Formula & Symmetry & Case & Theory & Remark & Result \\
\hline
wurtzite Al$_{0.67}$Sc$_{0.33}$N containing 16.7 at.% lanthanum relative to total cations & - & (0001) film at +3% biaxial strain, one quasi-random Al24Sc16La8N48 cell, uniform polarization reversal through the layered hexagonal structure & r²SCAN+rVV10 & this method missed its lab check; real films switch at far lower fields & intrinsic coercive field from the path's steepest slope (forward) 16.2 MV/cm; intrinsic coercive field from the path's steepest slope (backward) 15.9 MV/cm \\
monoclinic HfO2(010) between Pt(111) electrodes & - & Hf atom (bonded to 6 O at 2.00 to 2.23 Å; 3.0 Å into the monoclinic HfO2(010) from the electrode's outer plane) in a stack & PBEsol ΔSCF on r²SCAN geometries & atoms' shifts narrowly missed their lab check; one small model of the interface; the oxide's binding energies are probably too high & difference of the Hf 4f binding energy from that of gaseous HfF4 (the solid's counted from the Fermi level, and the gas's from the vacuum level) -9.15 eV \\
amorphous In-Ga-Zn oxide (In:Ga:Zn = 2:1:2) & - & O atom (bonded to 2 Ga and 1 Zn; 2.92 Å from the defect) at an O vacancy holding two H (charge 0; as two H on metals; the missing O was bonded to 1 In, 1 Ga and 2 Zn; nearest metals Zn at 2.0 Å, Zn at 2.0 Å, Ga at 2.5 Å, In at 2.8 Å and Zn at 3.1 Å) & HSE06 on r²SCAN geometries & such values missed their lab check; a learned potential made the glass; includes a lasting rearrangement of the glass & quadrupole coupling C_Q of ¹⁷O 5.77 MHz \\
Ge-Ge bond cleavage by HF in the germanium cluster model GeH$_2$(OH)-GeH$_3$ in water & - & 3 further explicit waters, etchant at 1 mol/L, associative path & ωB97M-V/C-PCM//B3LYP-D4 & this method missed its lab check; in ωB97M-V/SMD it lies below a neighboring minimum, so is no barrier from that side & Gibbs energy of the third transition state relative to the separated reactants (2 H transfers, 25 °C) 152.8 kJ/mol \\
gaseous WF2(NH2) & - & name: amidodifluorotungsten & PBE0-D3(BJ)//ωB97X-D3(BJ) & not checked against measurements & anion vertical detachment energy 0.79 eV \\
gaseous RuH2(CO)2 & - & name: dicarbonyldihydridoruthenium & ωB97M-V//ωB97X-D3(BJ) & - & Ru 4d share of the orbital emptied by vertical ionization 99 %; root-mean-square radius of the orbital emptied by vertical ionization 1.1 Å \\
cubic aluminium & Fm-3m, no. 225 & Sb_Al at the ISF on the (111) plane & r²SCAN (VASP) & not checked against measurements & segregation energy (on the site nearest the fault plane, negative if bound) -0.116 eV \\
Rh(CH3C(O)CHC(CH2)O)(acac) adsorbed on Rh(111) & - & acac: acetylacetonate & rev-vdW-DF2 & this method missed its lab check & formation energy (against Rh(s), CH4(g), H2O(g) and H2(g)) 8.95 eV \\